DFT results

Within r2SCAN, LaPd2Sb (R-3m) is found to have a shortest Pd–Sb bond length of 2.75 Å and a shortest La–Pd bond length of 3.01 Å.